Computed values

ruthenium monosilicide (RuSi) (Pm-3m, cubic) (in tension along [111], other stresses relaxed) was studied in r2SCAN, where its σ<sub>true</sub> (tension, ε = 1%) equals 2.04 GPa, its σ<sub>true</sub> (tension, ε = 2.5%) equals 5.24 GPa, its σ<sub>true</sub> (tension, ε = 5%) equals 10.0 GPa and its σ<sub>true</sub> (tension, ε = 7.5%) equals 13.9 GPa.
The reaction Ge-H* + HfCl4 → Ge-HfCl3* + HCl on Si0.5Ge0.5(100)-(2×1), with one H on each dimer atom (1.22 nm² cell) was studied in r2SCAN+rVV10 (remark: one random arrangement of the alloy), where its newly formed Hf-Ge bond length in the product equals 2.65 Å.
Within r2SCAN+rVV10, wurtzite GaN with Zn on 4.17% of the cation sites and Ta on 2.08% of the cation sites (stress-free, one quasi-random Ga45Zn2TaN48 cell) is found to have an average Born effective charge of N perpendicular to the c axis of -2.64 e and a mean Born dynamical charge of N along [0001] or [001] (c axis) of -2.79 e.
An O atom (bonded to 2 In and 1 Zn; 3.91 Å from the defect) at interstitial H (charge -1; as a hydroxyl; nearest metals Zn at 2.4 Å, Zn at 2.5 Å, In at 2.7 Å, In at 2.8 Å and Ga at 3.2 Å) in a-InGaZnO<sub>4</sub> model prepared by cooling at 270 K/ps was studied in LAK on r2SCAN geometries (remark: such values missed their lab check; a learned potential made the glass; metals trap two of the electrons, and in HSE06 such forms are almost never as stable as charge +1), where its nuclear quadrupole coupling constant C_Q of ¹⁷O equals 3.55 MHz.
Within CCSD(T)//ωB97X-D3(BJ), dissociative electron attachment to gas-phase CF<sub>3</sub>COOH yielding F⁻ and CF<sub>2</sub>C(O)OH (parent molecule: trifluoroacetic acid) (remark: not checked against measurements) is found to have a 0 K thermochemical threshold energy of 1.76 eV.
LuPtSi (Pnma) (r2SCAN structure, axes b < a < c) was studied in LAK + Boltzmann transport with a constant mean free path (remark: the same calculation in r2SCAN missed its lab check; so anisotropic that a polycrystal's value can lie far from the mean), where its apparent charge-carrier density from the modulus of the mean Hall constant at 295 K equals 2.30 ×10²² cm⁻³ and its μ<sub>H</sub>(295 K) per nm of mean free path equals 1.58 cm² V⁻¹ s⁻¹.
Within r2SCAN+rVV10, the reaction H2(g) → H* + H* (dissociative adsorption; H goes to the N rest atom and H to the Ga adatom) at an adatom and the nearest rest atom (bare Ga and bare N) on clean GaN(000-1)-(2×2) surface with Ga adatoms (1.05 nm² cell) is found to have a Bader partial charge of the reacting nitrogen atom at the transition state of -1.52 e and a Bader partial charge of the reacting gallium atom at the transition state of 1.41 e.
Within HSE06 ΔSCF on r2SCAN+rVV10 geometries, an N atom (in C6H20AlN3; bonded to H, 2 C and Al; donating an H bond to O) of reacted Al(NMe2)3 (turned into C6H20AlN3 (with H2 from the slab, on O)) on amorphous SiO2 with 4.1 OH per nm² (coverage 0.69 per nm²) (remark: its lab check passed, but had no case like this; one small patch, and a learned potential made the glass; the surface is metastable, as it has a lower form; other products may be lower) is found to have a N 1s core-electron binding energy (CEBE) from the adsorbate-free substrate's vacuum level on a scale anchored to one measured line of 406.16 eV.